| Crystal | Symmetry | System | Theory | Result | lab value |
|---|---|---|---|---|---|
| ordered ZrNbAl0.5Ga0.5 | No. 129 | 2 + 2 superlattice | SG4 | reflectance at 589 nm 48.79 %; refractive index at 589 nm 3.260; extinction coefficient at 589 nm 2.705; refractive index at 193 nm 1.581; extinction coefficient at 193 nm 2.070 | - |
| ordered Ag2SiTe0.5S0.5Se2 | No. 26 | 2 + 2 superlattice | DFT-PBEsol | formation energy -0.2 eV/atom | - |
| CuHg2BSe4 | I-4 | - | DFT-r2SCAN | onset of strong absorption (10 per μm) 1.496 eV; reflectance at 589 nm 36.97 %; refractive index at 589 nm 3.458; extinction coefficient at 589 nm 1.440; refractive index at 193 nm 1.895; extinction coefficient at 193 nm 1.707 | - |
| ZrCoGe | No. 62 | - | DFT-PBEsol | volume 15 Å³/atom | - |
| Y4CdPdAg2 | P4/mmm | 1 + 1 superlattice | DFT-PBEsol | volume 23 Å³/atom | - |
| TaMoVCrC2 | Pm | 2 + 2 superlattice | DFT-PBEsol | density of states within about 0.4 eV of the Fermi level 0.643 states/eV per atom | - |
| rutile titanium(IV) oxide | - | - | DFT-HSE06 | calculated band gap 3.4 eV | band gap = 3.05 eV (rutile, approximate) |
| ordered Hf2OsAl1.5In1.5 | No. 187 | 1 + 1 superlattice | optB88-vdW | density of states within about 0.4 eV of the Fermi level 0.666 states/eV per atom | - |
| HfZrZnN | No. 38 | 1 + 1 superlattice | DFT-r2SCAN | density of states within about 0.4 eV of the Fermi level 0.392 states/eV per atom | - |
| WPtAl | P4/nmm | - | EAM (force field) | elastic constant C44 56.13 GPa; highest zone-centre vibration of the computed cell 279.4 cm⁻¹; Poisson's ratio (Hill average) 0.373; longitudinal speed of sound in a polycrystal 3.625 km/s; transverse speed of sound in a polycrystal 1.633 km/s; elastic Debye temperature 217.6 K | - |
| TiNiIn | No. 194 | - | MACE-MPA-0 (machine-learned potential) | volume 16 Å³/atom | - |
| ZnSiSbAs | No. 24 | 1 + 1 superlattice | DFT-r2SCAN | formation energy -0.1 eV/atom | - |